DFT results

* AlCu (space group P-6m2), +2% uniaxial strain along [1-100]: DFT-LDA (remark: doubtful) uniaxial stress (tension positive) 2.430 GPa
* Pb3SnS4 (space group P4/mmm), on the lattice of Pb3SnSe4: GGA-PBE average nearest-neighbor distance ⟨d_NN⟩ 3.057 Å, average of the 6 shortest interatomic distances from the S site 3.089 Å
* SnGd2Si2 (space group #127): PBE+U E_f -0.6 eV/atom
* Na2Bi2S3Se (space group Imm2), -0.8% uniaxial strain along [001]: GGA-PBE strain-induced change in total energy 0.340 meV atom⁻¹, uniaxial stress (tension positive) -0.465 GPa